amorphous In-Ga-O with In:Ga = 3:1, In atom (bonded to 5 O and 1 H; to 6 O without the defect; 1.93 Å from the defect) at an O vacancy holding two H (charge 0; as two H on metals; the missing O was bonded to 4 In; nearest metals In at 2.2 Å, In at 2.2 Å, In at 2.2 Å, In at 2.4 Å and In at 3.7 Å) by r2SCAN (remark: such values missed their lab check, which had only other elements; a learned potential made the glass) → quadrupole coupling C_Q of ¹¹⁵In 127 MHz, field-gradient asymmetry η 0.86
substitutional Rh at the Si site 5.0 Å below the Si/Ti-terminated TiSi(210) surface, axes labelled so that b < c < a by rev-vdW-DF2 (remark: this method missed its lab check on pure metals) → substitution energy (Rh taken from solid Rh, Si returned to solid Si) 0.95 eV
the reaction SiH2I2* → SiH2I* + I* on Si-terminated C54-TiSi2(111) precovered with 10.3 Cl per nm², 1.36 nm² cell by harmonic transition-state theory on rev-vdW-DF2 (remark: this method missed its lab check on clean surfaces' barriers; the surface itself rearranges; the layer rearranges into a lower form than its reference; the layer has a lower arrangement that the search missed; the barrier may be too high, as the path starts above the reactants' lowest state; counts from the reactant's rearranged layer; the top may be too high, as its layer is in a higher form than the reactant's; may include a further rebuilding of the surface; no saddle was found on the path) → log10 of the forward rate constant in s⁻¹ (200 °C) -10.5, log10 of the forward rate constant in s⁻¹ (300 °C) -6.2, log10 of the forward rate constant in s⁻¹ (400 °C) -3.2
monoclinic Ga2O3, Be_Ga-Fe_Ga associate, charge -1, spin 5/2, on the Ga site with 4 O at a mean 1.84 Å and the Ga site with 6 O at a mean 2.00 Å, about C1 symmetry, nucleus: O with 3 Ga at 1.87 to 2.08 Å and 1 Fe at 2.13 Å, 2.13 Å from the atom with the most spin by HSE06 → isotropic ¹⁷O hyperfine coupling a -9.31 MHz, axial ¹⁷O hyperfine coupling b (A∥ = a + 2b) -2.50 MHz, quadrupole coupling eQVzz/h of ¹⁷O -3.00 MHz, field-gradient asymmetry η 0.53, net spin on the atom (in its Voronoi cell) 0.067 electrons, net s spin on the atom (in its PAW sphere) 0.006 electrons
amorphous InGaZnO_x (In/Ga/Zn molar ratio 5/1/3), O atom (bonded to 2 In and 2 Zn; 3.40 Å from the defect) at interstitial H (charge -1; as H on metal; nearest metals Zn at 1.7 Å, In at 1.9 Å, Zn at 2.6 Å, In at 3.2 Å and In at 3.3 Å) by HSE06 on r²SCAN geometries (remark: such values missed their lab check; a learned potential made the glass; usually not the lowest form at this charge; includes a lasting rearrangement of the glass) → quadrupole coupling C_Q of ¹⁷O -2.35 MHz
Al(C2H5)3 adsorbed on the CH3-precovered Al-terminated Al3Ta(110) surface (7.2 CH3/nm²), 1.4 nm² of surface per periodic cell by optB88-vdW//rev-vdW-DF2 (remark: the same calculation in rev-vdW-DF2 missed its lab check on clean surfaces; it may split as it lands; an adsorbed state may be short-lived; the layer has a lower arrangement that the search missed; it binds differently on the clean surface) → change in adsorption energy from the clean surface (positive if weaker) 0.55 eV
Si2H6 on Mo3Si(110) with Si termination and an I precoverage of 5.9 per nm², 1.35 nm² of surface per periodic cell by RPBE//rev-vdW-DF2 (remark: the same calculation in rev-vdW-DF2 missed its lab check on clean surfaces; it may split as it lands) → adsorption energy (negative if bound) 0.15 eV
an O vacancy with added H near the interface of orthorhombic Hf0.5Zr0.5O2(100) on amorphous SiO2, 1.9 Å into the amorphous SiO2 from interface 1 by r2SCAN (remark: one site in one model; the passivant doesn't stay bonded at the defect; not checked against measurements) → binding energy (positive if bound) relative to interstitial H 2.8 Å into the amorphous SiO2 (Fermi level at mid-gap of orthorhombic Hf0.5Zr0.5O2) 0.98 eV
Ge(100)-(2×1) surface with every surface dimer terminated by one Cl per atom, etch step (*Ge)GeCl3 + F(g) → *Ge• + GeCl3F(g) (F• breaking the last Ge-Ge back bond; once the site has reacted with 2 Cl2), simulation cell with a 1.28 nm² cross-section parallel to the surface by HSE06-D3(BJ)//r²SCAN+rVV10 (remark: not checked against measurements; includes the strain of a crowded layer) → adsorption energy before reaction (negative if bound) -0.39 eV, reaction energy (from the separated reactants to the separated products) -4.26 eV, reaction energy (from the separated reactants to the adsorbed products, before desorption) -4.67 eV, desorption energy of the gaseous product 0.41 eV
amorphous InGaZnO_x (In/Ga/Zn molar ratio 3/1/1), In atom (bonded to 6 O; 3.55 Å from the defect) at an O vacancy (charge +2; the missing O was bonded to 2 In and 1 Ga; nearest metals Ga at 1.8 Å, In at 2.0 Å, In at 2.5 Å, In at 3.4 Å and Zn at 3.5 Å) by LAK on r²SCAN geometries (remark: such values missed their lab check, which had only other elements; a learned potential made the glass; includes a lasting rearrangement of the glass) → quadrupole coupling C_Q of ¹¹⁵In 73 MHz
β-Si3N4(0001) with NH2 and NH coverages of 6.0 and 6.0 nm⁻², band of the bend of NH bonded to two Si (the higher in wavenumber of 2 such; 3 modes per cell) at the reacting site before the step N-H* + HfI4 → N-HfI3* + HI, cell covering 1.5 square nanometres by rev-vdW-DF2 (remark: not checked against measurements) → infrared intensity (per cell, field normal to the surface) 38 km/mol
bare W(110) slab, C atom (in CO; bonded to O, and to 4 W of the surface) of the adsorbed product of the step W(CO)5* → W(CO)4* + CO* (earlier: W(CO)6 dissociates at its bond to CO), adsorbed at an areal density of 0.88/nm² by r²SCAN ΔSCF on r²SCAN+rVV10 geometries (remark: its lab check passed, but had no case like this; the product may have lower forms) → core-level C 1s binding energy (from the Fermi level, calibrated to one measured line) 284.70 eV
clean GaAs(110), reaction Zn(C2H5)2(g) → ZnC2H5* + C2H5* (dissociative adsorption; ZnC2H5 goes to the As atom and C2H5 to the Ga atom) at two top atoms that face each other across a trough (bare Ga and bare As), 1.35 nm² cell by ωB97M-V//r²SCAN+rVV10 (remark: r2SCAN+rVV10 missed its lab check on barriers) → activation barrier (from the adsorbed state) 0.12 eV, transition-state energy (relative to the separated reactants) -0.86 eV, reverse barrier 0.25 eV, overall barrier (largest rise from any state to a later one) 0.12 eV
amorphous InGaZnO_x (In/Ga/Zn molar ratio 3/1/2), O atom (bonded to 2 In, 1 Ga and 1 Zn; 3.82 Å from the defect) at interstitial H (charge -1; as a hydroxyl; nearest metals Zn at 2.6 Å, In at 2.8 Å, Ga at 2.8 Å, In at 2.8 Å and Zn at 2.9 Å) by LAK on r²SCAN geometries (remark: such values missed their lab check; a learned potential made the glass; it may ionize in a larger cell; metals trap two of the electrons, and in HSE06 such forms are almost never as stable as charge +1) → quadrupole coupling C_Q of ¹⁷O 4.21 MHz
vacant O site near the interface of orthorhombic-phase Hf0.5Zr0.5O2(100) on amorphous Al2O3, layer: amorphous Al2O3, distance from interface 1: 1.3 Å, bonded atoms: 3 Al by HISS (remark: one site in one model; a metastable level in HSE06; includes a wider rearrangement of the stack; not converged with the cell's size; a lower structure may be missing; the same calculation in HSE06 missed its lab check) → transition level above valence band of orthorhombic Hf0.5Zr0.5O2 (+2/+1) 5.19 eV
CH3CH2I(ads) → C2H5(ads) + I(ads) on Ru(0001) at a CH2CHCH2 precoverage of 2.9 nm⁻², 1.02 nm² of surface per periodic cell by harmonic transition-state theory on RPBE//rev-vdW-DF2 (remark: the program warned about an electronic state; any barrier to entering the layer is left out) → log10 of the reaction probability per collision from the gas (300 °C, if the layer doesn't block it) -6.9
Dy2O3 [Ia-3], point defect K_Dy, lattice site of multiplicity 8 and Wyckoff letter a, bonded to 6 O, bond lengths averaging 2.28 Å by r²SCAN with HSE06 band edges + a polaron self-interaction correction (remark: such peaks were too low in GaN) → emission peak if radiative (electron capture at charge -1) 2.95 eV
N on C's site with added H near the interface of SiO2 on the polar faces of 4H-SiC, 3.9 Å into the 4H-SiC from interface 1, the Si face, (0001), of 4H-SiC against SiO2 by HSE06 (remark: one site in one model; the passivant doesn't stay bonded at the defect; not checked against measurements) → passivation reaction energy (negative if exothermic) exchanging atoms with H2 molecules (Fermi level at mid-gap of 4H-SiC) 1.65 eV
amorphous In2O3, O atom (bonded to 3 In; 2.57 Å from the defect) at interstitial H (charge -1; as H on metal; nearest metals In at 1.9 Å, In at 2.0 Å, In at 2.8 Å, In at 3.0 Å and In at 3.3 Å) by r2SCAN (remark: such values missed their lab check; a learned potential made the glass; usually not the lowest form at this charge) → quadrupole coupling C_Q of ¹⁷O 4.03 MHz, field-gradient asymmetry η 0.80
amorphous In-Ga-O with In:Ga = 2:1, O atom (bonded to 1 In and 2 Ga; 2.71 Å from the defect) at an O vacancy holding one H (charge -1; as H on metal; the missing O was bonded to 1 In and 2 Ga; nearest metals In at 1.5 Å, Ga at 2.1 Å, Ga at 2.1 Å, In at 3.2 Å and Ga at 3.4 Å) by LAK on r²SCAN geometries (remark: such values missed their lab check; a learned potential made the glass; the structure isn't a minimum in HSE06; it may ionize in a larger cell; metals trap two of the electrons, and in HSE06 such forms are almost never as stable as charge +1) → quadrupole coupling C_Q of ¹⁷O -4.24 MHz
amorphous In-Zn-O with In:Zn = 2:1, In atom (bonded to 6 O; 3.68 Å from the defect) at interstitial H (charge -1; as H on metal; nearest metals Zn at 1.8 Å, In at 1.9 Å, Zn at 2.3 Å, Zn at 2.9 Å and In at 3.5 Å) by r2SCAN (remark: such values missed their lab check, which had only other elements; a learned potential made the glass; usually not the lowest form at this charge) → quadrupole coupling C_Q of ¹¹⁵In -69 MHz, field-gradient asymmetry η 0.38
V_O+H near the a-Al2O3/SnO(001) interface, 2.7 Å from interface 1 on the SnO side by HSE06+D3(BJ) (remark: one site in one model; the passivant doesn't stay bonded at the defect) → net spin moment (charge state +2) 1 μB, length of the H atom's shortest bond, to O (charge state +2) 0.968 Å, intrinsic atomic orbital (IAO) charge of the H atom (charge state +2) 0.38 e, largest Hirshfeld spin of one atom, on Sn (charge state +2) 0.32 μB
transition state for gas-phase oxidative addition of PH3 to Pt(CH3)2 to give PtH(CH3)2(PH2), triplet pathway by ωB97X-D3(BJ) → magnitude of the imaginary frequency 156 cm-1, total Hirshfeld charge on the first reactant's atoms -0.04 e, net spin population on the first reactant's atoms 1.77
clean rutile GeO2 (110) surface, ordered monolayer of the thiol C18H38S (R-SH → RS* + H*, R = octadecyl, H* on a surface anion) by optB88-vdW on rev-vdW-DF2 geometries (remark: not checked against measurements; sensitive to the slab's thickness; a small difference, which magnifies errors) → reaction energy per added molecule (on going from 2.80 to 3.74 per nm², negative if favourable) -2.7 eV